I-42d SiO2(001) on P4/nmm AgLaOS(001); r2SCAN+rVV10; work of separation: 0.51 J/m²; shortest distance across: 2.12 Å; interface dipole: 1.48 eV
rhombohedral LiPb(10-11) on top of Ruddlesden-Popper Ba2ZrS4(001); r2SCAN+rVV10 (remark: this method failed a lab check: work of separation); work of separation: 0.87 J/m²
MAX-phase Ti2AlN(0001) on top of δ-Ni2Si(100); r2SCAN+rVV10; work of separation: 4.79 J/m²; shortest distance across: 2.22 Å; contact potential: 0.31 eV
β-NaN3(01-12) on top of rhombohedral La4Ti3O12(10-14); r2SCAN+rVV10; work of separation: 0.61 J/m²; shortest distance across: 2.17 Å; interface dipole: -0.83 eV
orthorhombic Co2Si(100) on top of orthorhombic Pd3S(001); r2SCAN+rVV10; work of separation: 3.54 J/m²; shortest distance across: 2.24 Å
F-43m AlP(110) on P-3m1 HfS2(0001); r2SCAN+rVV10; work of separation: 0.22 J/m²; shortest distance across: 3.29 Å; interface dipole: -0.04 eV
CuPd(110) on Sr-ended SrVO3(001) (cubic perovskite structure); r2SCAN+rVV10; work of separation: 1.30 J/m²; work of adhesion (at most twice the metal's surface energy): 1.30 J/m²; contact angle: 109 degrees; spacing: 2.93 Å
R3c Ag3AsSe3(11-20) on I41/a SrWO4(112); r2SCAN+rVV10; work of separation: 0.46 J/m²; shortest distance across: 2.33 Å; interface dipole: 0.24 eV
cubic ZnGa2O4(110) on top of rock-salt LiH(100); r2SCAN+rVV10; work of separation: 1.29 J/m²; shortest distance across: 1.63 Å; interface dipole: 1.79 eV
Fm-3m Al(111) on I-42m Zr3GeO8(101); r2SCAN+rVV10 (remark: this method failed a lab check: work of separation); work of separation: 1.45 J/m²
I4/m Nb4N5(100) on R-3m Bi2Se3(0001); r2SCAN+rVV10 (remark: this method failed a lab check: work of separation); work of separation: 1.35 J/m²
antifluorite Mg2Si(110) on top of orthorhombic CaZrO3(100); r2SCAN+rVV10; work of separation: 1.24 J/m²; shortest distance across: 1.93 Å; interface dipole: 1.36 eV
tetragonal CuInSe2(110) on top of tetragonal CdGeAs2(110); r2SCAN+rVV10; work of separation: 1.20 J/m²; shortest distance across: 2.36 Å; interface dipole: 0.10 eV
I-4 Ti3Ge(100) on Fm-3m NaH(100); r2SCAN+rVV10 (remark: this method failed a lab check: work of separation); work of separation: 1.17 J/m²
L12 VRh3(100) on top of orthorhombic Co2Si(001); r2SCAN+rVV10; work of separation: 4.82 J/m²; shortest distance across: 2.06 Å; contact potential: 0.34 eV
hexagonal Ti2AlC(0001) on top of orthorhombic BiVO4(010); r2SCAN+rVV10 (remark: this method failed a lab check: work of separation); work of separation: 3.77 J/m²
P3121 GaPO4(0001) on P63/mmc BaAgSb(0001); r2SCAN+rVV10; work of separation: 2.28 J/m²; shortest distance across: 2.56 Å; interface dipole: 4.58 eV
R-3 CaPtF6(01-12) on Cmcm DyCl3(021); r2SCAN+rVV10; work of separation: 0.29 J/m²; shortest distance across: 2.24 Å; interface dipole: -0.81 eV
hexagonal HfB2(10-11) on top of hexagonal V2AlC(0001); r2SCAN+rVV10; work of separation: 4.57 J/m²; shortest distance across: 2.10 Å; contact potential: -0.62 eV
orthorhombic Rb2S3(110) on top of fluorite CaF2(111); r2SCAN+rVV10; work of separation: 0.27 J/m²; shortest distance across: 2.80 Å; interface dipole: -0.20 eV
β-Zr2N2S(0001) on top of trigonal SrZn2P2(0001); r2SCAN+rVV10; work of separation: 0.61 J/m²; shortest distance across: 2.24 Å; interface dipole: -0.33 eV
Cmmm Nb5B6(010) on Im-3m Nb(110); r2SCAN+rVV10; work of separation: 4.35 J/m²; shortest distance across: 2.67 Å; contact potential: -0.55 eV
cubic Ti2C(100) on top of cubic ScPdSb(100); r2SCAN+rVV10 (remark: this method failed a lab check: work of separation); work of separation: 2.10 J/m²
P21/c ZrO2(110) on C2/m Lu2Si2O7(110); r2SCAN+rVV10; work of separation: 1.78 J/m²; shortest distance across: 2.09 Å; interface dipole: -0.68 eV